Calculated properties

reaction Ru(dmbd)(CO)3* → Ru(dmbd)(CO)2* + CO* on Ru(10-15) precovered with 1.2 dmbd per nm², 1.69 nm² cell, dmbd: 2,3-dimethylbutadiene
functional: RPBE//rev-vdW-DF2
remark: the clean surface was searched harder than the layer; only an estimate, as no saddle converged; it binds differently on the clean surface; the top lies below the separated reactants or products
change in transition-state energy from the clean surface, with both energies relative to the gas: 0.46 eV